Calculated properties

compound & symmetry & functional & bulk modulus [GPa] \\
\hline
monoclinic Mg3Si4O10(O2) & Cc, monoclinic & r²SCAN+rVV10 & 71 \\
hexagonal LiZnGe & P-6m2, hexagonal & r2SCAN meta-GGA & 59 \\
hexagonal Na3Mg2In3 & P-62m, hexagonal & r²SCAN+rVV10 & 30 \\
hexagonal Ho2NiSi3 & P6/mmm, hexagonal & r2SCAN meta-GGA & 115 \\
monoclinic ZrV2O6 & Cm, monoclinic & r²SCAN+U & 165 \\
CoPd2 & Immm & r2SCAN meta-GGA & 174 \\
tetragonal Ga4SnSb2Te & I-42m, tetragonal & r2SCAN meta-GGA & 48 \\
rhombohedral Li5RhZn2 & R-3m, rhombohedral & r2SCAN meta-GGA & 39 \\